| compound | symmetry | system | theory | remark | result |
|---|---|---|---|---|---|
| CsK2InCl6 | R3, rhombohedral | ε_biax = +1% in the (0001) plane | LDA | - | E(ε) − E(0) 0.569 meV/atom; mean in-plane normal stress in the tension-positive convention 0.294 GPa |
| rhombohedral BaBiO3 | R-3 | +2.25% biaxial strain in the (11-20) plane | r2SCAN+rVV10 | doubtful: the cells may differ in a second way, such as a distortion that only some of them made, so their differences needn't come from the stated change | E(ε) − E(0) 5.307 meV/atom |